Calculated properties

AsS9Sb2Tl9 (P3m1)
functional: revPBE
mean electron mass: 0.58 electron masses

LiNbO3 (lithium niobate) (C2/m)
functional: GGA-PBEsol
shortest distance from Nb to another atom: 1.944 Å

Al3P2N (Cmc21)
functional: HSE06@PBE
calculated band gap: 2.7 eV

ZrSnS4, sheet, +1% biaxial strain in its plane
functional: GGA-PBE
ionization potential: 6.7 eV

Ni2SiTeY2 (R3m)
functional: GGA-PBEsol
hole mass (harmonic mean over directions): 0.348 m_e

O6PtSr2V (P4/mmm)
functional: GGA-PBE
energy of formation: -2.1 eV per atom

MoSi4Ti (Amm2), under biaxial strain of +1.2% in the (100) plane
functional: GGA-PBEsol
density of states within about 0.2 eV of the Fermi level: 0.599 states/eV per atom
energy relative to the unstrained cell: 1.890 meV/atom
mean in-plane stress, positive in tension: 2.063 GPa

BaAl4 (I4/mmm), at 6 GPa
functional: GGA-PBEsol
density of states within about 0.2 eV of the Fermi level: 0.246 states/eV per atom

AlAs2Ga2P (P3m1)
functional: PBE0@PBE
calculated band gap: 2.2 eV

AgNSe2 (Imm2)
functional: PBE+D3(BJ)
density of states within about 0.2 eV of the Fermi level: 0.498 states/eV per atom
mean Fermi velocity: 4.782 10⁵ m/s

Cd2O6SiTi (Fm-3m)
functional: r²SCAN
density: 6.493 g/cm³
mean distance to the nearest neighbour: 1.956 Å
lattice constant a: 7.404 Å
mean distance from the Cd site to its 12 nearest neighbours: 2.619 Å

HfS3SeW (P3m1)
functional: optB88-vdW
density of states within about 0.2 eV of the Fermi level: 0.261 states/eV per atom